First-principles data

Compound & Symmetry & Case & Method & Remark & Result \\
\hline
hydroxylated m-HfO$_2$($\bar{1}$11) with terminal and bridging OH coverages of 2.3 and 2.3 nm⁻² & - & surface Hf atom (bonded to 6 O, and to O of the adsorbate; 1.8 Å below the adsorbate-free surface's top heavy atom; one of 2 alike) beside reacted acetic acid (split into C2H3O2 (on Hf) and H (on O)), adsorption density 0.76 nm⁻² & r2SCAN on r2SCAN+rVV10 geometries & other products may be lower & Bader charge of Hf (ground state) 2.67 e; Bader charge of Hf (with the core hole, counting its charge) 2.82 e \\
monoclinic HZO & No. 7 & oxygen divacancy, polar o-phase, Hf/Zr on alternating (001) planes, q = +2, first O site: 2 × Hf at 2.04–2.13 Å, 1 × Zr at 2.17 Å, second O site: 2 × Hf at 2.12–2.24 Å, 2 × Zr at 2.15–2.26 Å & r²SCAN & the vacancy's electrons may be shared out unevenly & Bader charge of Hf (one atom 2.9 Å from the defect's centre) 2.62 e; Bader charge of Hf (one atom 3.1 Å from the defect's centre) 2.50 e; Bader charge of O (one atom 3.1 Å from the defect's centre) -1.32 e; Bader charge of O (one atom 3.4 Å from the defect's centre) -1.34 e; Bader charge of Zr (one atom 3.7 Å from the defect's centre) 2.17 e; Bader charge of O (one atom 3.7 Å from the defect's centre) -1.36 e \\